{"formula": "the first transition state in the aqueous cleavage of the Si-O bond of SiF3-OSiH3 (a cluster model of SiO2) by HF2⁻", "case": "6 further explicit waters, etchant at 1 mol/L, associative path; at this point: Si-F forms and H transfer", "xc": "ωB97M-V/SMD//B3LYP-D4", "Wiberg bond order between the central Si and the leaving O": 0.77, "IAO charge on the central Si atom [e]": 2.09, "intrinsic atomic orbital (IAO) charge of the departing oxygen [e]": -1.01, "WBI of the forming Si–F bond": 0.14}
{"formula": "first intermediate in the aqueous cleavage of the Si-O bond of Si(OH)F2-OH by HF with HCl", "case": "3 further explicit waters, etchant at 1 mol/L, its parts already together, associative path; at this point: adduct", "xc": "ωB97M-V/SMD//B3LYP-D4", "Wiberg bond order between the central Si and the leaving O": 0.66, "IAO charge on the central Si atom [e]": 2.02, "intrinsic atomic orbital (IAO) charge of the departing oxygen [e]": -0.85}
{"formula": "intermediate in the aqueous cleavage of the Si-O bond of Si-OH at a corner of the cube Si8O12, whose other corners bear H (a cluster model of SiO2) by acid hydrolysis with H3O⁺", "case": "3 further explicit waters, etchant at 1 mol/L, associative path; at this point: adduct", "xc": "ωB97M-V/SMD//B3LYP-D4", "Wiberg bond order between the central Si and the leaving O": 0.31, "IAO charge on the central Si atom [e]": 1.92, "intrinsic atomic orbital (IAO) charge of the departing oxygen [e]": -0.70}
{"formula": "the third transition state in the aqueous cleavage of the Si-O bond of SiF-O at a corner of the prism Si6O9, on the edge between its two triangles, whose other corners bear H (a cluster model of SiO2) by water (helped by H3PO4)", "case": "3 further explicit waters, etchant at 1 mol/L, associative path; at this point: Si-O breaks and 2 H transfers", "xc": "ωB97M-V/SMD//B3LYP-D4", "Wiberg bond order between the central Si and the leaving O": 0.37, "IAO charge on the central Si atom [e]": 1.92, "intrinsic atomic orbital (IAO) charge of the departing oxygen [e]": -0.92}
{"formula": "the fourth transition state in the aqueous cleavage of the Si-O bond of SiF3-OSiH3 (a cluster model of SiO2) by OH⁻", "case": "4 further explicit waters, etchant at 1 mol/L, associative path; at this point: H transfer", "xc": "ωB97M-V/SMD//B3LYP-D4", "Wiberg bond order between the central Si and the leaving O": 0.43, "IAO charge on the central Si atom [e]": 1.92, "intrinsic atomic orbital (IAO) charge of the departing oxygen [e]": -0.92}
{"formula": "the third intermediate in the aqueous cleavage of the Si-O bond of Si(OH)F2-OSi(OH)3 (a cluster model of SiO2) by H2F3⁻", "case": "3 further explicit waters, etchant at 1 mol/L, associative path; at this point: adduct", "xc": "ωB97M-V/SMD//B3LYP-D4", "Wiberg bond order between the central Si and the leaving O": 0.57, "IAO charge on the central Si atom [e]": 1.98, "intrinsic atomic orbital (IAO) charge of the departing oxygen [e]": -1.05}
{"formula": "TS2 for cleavage of the Si–O bond of the SiO2 model cluster SiF3-OSiH3 by HF in water", "case": "1 further explicit water, etchant at 1 mol/L, associative path; at this point: H transfer", "xc": "ωB97M-V/SMD//B3LYP-D4", "Wiberg bond order between the central Si and the leaving O": 0.61, "IAO charge on the central Si atom [e]": 2.06, "intrinsic atomic orbital (IAO) charge of the departing oxygen [e]": -1.04}
{"formula": "fourth transition structure for aqueous-phase cleavage of Si-O in Si(OSiH3)3-OH by NH3, as a cluster model of SiO2", "case": "3 further explicit waters, etchant at 1 mol/L, associative path; at this point: Si-O breaks", "xc": "ωB97M-V/SMD//B3LYP-D4", "Wiberg bond order between the central Si and the leaving O": 0.24}
{"formula": "second transition state in the aqueous cleavage of the Si-O bond of Si-OH at a corner of the cube Si8O12, whose other corners bear H (a cluster model of SiO2) by water", "case": "3 further explicit waters, in pure water, associative path; at this point: 2 H transfers", "xc": "ωB97M-V/SMD//B3LYP-D4", "Wiberg bond order between the central Si and the leaving O": 0.68, "IAO charge on the central Si atom [e]": 1.87, "intrinsic atomic orbital (IAO) charge of the departing oxygen [e]": -0.87}
{"formula": "second transition state in the aqueous cleavage of the Si-O bond of Si(OH)2-O in the ring Si(OH)2O(SiH2O) (a cluster model of strained SiO2) by HF2⁻ with NH4⁺", "case": "3 further explicit waters, etchant at 1 mol/L, its parts already together, associative path; at this point: Si-O breaks and H transfer", "xc": "ωB97M-V/SMD//B3LYP-D4", "Wiberg bond order between the central Si and the leaving O": 0.29, "IAO charge on the central Si atom [e]": 1.92, "intrinsic atomic orbital (IAO) charge of the departing oxygen [e]": -1.00}
{"formula": "the third intermediate in the aqueous cleavage of the Si-O bond of Si(OH)3-OH by water (helped by HF)", "case": "3 further explicit waters, etchant at 1 mol/L, associative path; at this point: adduct", "xc": "ωB97M-V/SMD//B3LYP-D4", "Wiberg bond order between the central Si and the leaving O": 0.32, "IAO charge on the central Si atom [e]": 1.89, "intrinsic atomic orbital (IAO) charge of the departing oxygen [e]": -0.71}
{"formula": "first transition structure for scission of the Si-O bond of Si(OH)2F-OSi(OH)3, a molecular model of SiO2, by the F⁻ ion in water", "case": "6 further explicit waters, etchant at 1 mol/L, associative path; at this point: Si-F forms", "xc": "ωB97M-V/SMD//B3LYP-D4", "Wiberg bond order between the central Si and the leaving O": 0.70, "IAO charge on the central Si atom [e]": 1.96, "intrinsic atomic orbital (IAO) charge of the departing oxygen [e]": -1.03, "WBI of the forming Si–F bond": 0.18}